## CrB-type YCo (space group Cmcm)
r2SCAN results
ρ_calc: 5.87 g/cc
decomposition energy (negative if stable): 17 meV atom⁻¹
cohesive energy per atom: 4.52 eV atom⁻¹
DOS at the Fermi level: 0.26 per eV per atom

## PbSe₄ (space group P2₁, no. 4)
r2SCAN+rVV10 results
ρ_calc: 6.13 g/cc
decomposition energy (negative if stable): 29 meV atom⁻¹
cohesive energy per atom: 3.02 eV atom⁻¹

## orthorhombic Ca2Si (space group Pnma)
r2SCAN results
ρ_calc: 2.18 g/cc
decomposition energy (negative if stable): -43 meV atom⁻¹
cohesive energy per atom: 3.49 eV atom⁻¹
measured: density 2.17 g/cm³ (PbCl2 type)

## NaCa₂Ga₂N₂H (space group I4/mmm, no. 139)
r2SCAN results
ρ_calc: 3.67 g/cc
decomposition energy (negative if stable): 49 meV atom⁻¹
cohesive energy per atom: 3.52 eV atom⁻¹
DOS at the Fermi level: 0.11 per eV per atom